Calculated properties

According to PBEsol+DMFT at 600 K with a fixed double counting, paramagnetic, AlMnB (No. 63) (double counting: fixed, kelvin: 600) has a DMFT-calculated electronic gap of the paramagnet of 0.0 eV, a mass enhancement m*/m from DFT+DMFT of 2.7, a DMFT electronic specific heat coefficient per formula unit of 24.8 mJ/(mol K²), a maximum persistent local magnetic moment along one axis in the paramagnetic state (DMFT) of 1.1 μB and a largest DMFT instantaneous local moment m_inst along the spin quantisation axis of 2.16 μB.
According to PBEsol+DMFT at 600 K, paramagnetic, CoO2 (No. 136) (double counting: following, kelvin: 600) has a DMFT-calculated electronic gap of the paramagnet of 0.0 eV, a mass enhancement m*/m from DFT+DMFT of 2.0, a DMFT electronic specific heat coefficient per formula unit of 18.0 mJ/(mol K²), a maximum persistent local magnetic moment along one axis in the paramagnetic state (DMFT) of 0.6 μB and a largest DMFT instantaneous local moment m_inst along the spin quantisation axis of 1.53 μB.
At the PBEsol+DMFT at 600 K, paramagnetic level, rutile-type FeF2 (double counting: following, kelvin: 600) shows a DMFT-calculated electronic gap of the paramagnet of 4.9 eV, a maximum persistent local magnetic moment along one axis in the paramagnetic state (DMFT) of 3.9 μB and a largest DMFT instantaneous local moment m_inst along the spin quantisation axis of 3.93 μB.
According to PBEsol+DMFT at 600 K, paramagnetic, ordered Na0.5Li0.5FeO2 (No. 74) (double counting: following, kelvin: 600) has a DMFT-calculated electronic gap of the paramagnet of 3.9 eV, a maximum persistent local magnetic moment along one axis in the paramagnetic state (DMFT) of 4.7 μB and a largest DMFT instantaneous local moment m_inst along the spin quantisation axis of 4.76 μB.
At the PBEsol+DMFT at 600 K with a fixed double counting, paramagnetic level, polydymite (Ni3S4) (double counting: fixed, kelvin: 600) shows a DMFT-calculated electronic gap of the paramagnet of 0.0 eV, a mass enhancement m*/m from DFT+DMFT of 1.3, a DMFT electronic specific heat coefficient per formula unit of 13.8 mJ/(mol K²), a maximum persistent local magnetic moment along one axis in the paramagnetic state (DMFT) of 0.1 μB and a largest DMFT instantaneous local moment m_inst along the spin quantisation axis of 1.12 μB.
In the lab, MnO (manganosite, Fm-3m) shows a band gap of 3.6 eV. According to PBEsol+DMFT at 600 K, paramagnetic, MnO (F-43m) (double counting: following, kelvin: 600) has a DMFT-calculated electronic gap of the paramagnet of 2.2 eV, a maximum persistent local magnetic moment along one axis in the paramagnetic state (DMFT) of 4.8 μB and a largest DMFT instantaneous local moment m_inst along the spin quantisation axis of 4.82 μB.
At the PBEsol+DMFT at 600 K, paramagnetic level, TcNbO4 (No. 109) (double counting: following, kelvin: 600) shows a DMFT-calculated electronic gap of the paramagnet of 0.3 eV, a maximum persistent local magnetic moment along one axis in the paramagnetic state (DMFT) of 1.6 μB and a largest DMFT instantaneous local moment m_inst along the spin quantisation axis of 2.07 μB.
At the PBEsol+DMFT at 600 K with a fixed double counting, paramagnetic level, CoHfSi (No. 62) shows a DMFT-calculated electronic gap of the paramagnet of 0.0 eV, a mass enhancement m*/m from DFT+DMFT of 1.2, a DMFT electronic specific heat coefficient per formula unit of 7.2 mJ/(mol K²), a largest DMFT instantaneous local moment m_inst along the spin quantisation axis of 1.41 μB and a maximum persistent local magnetic moment along one axis in the paramagnetic state (DMFT) of 0.2 μB.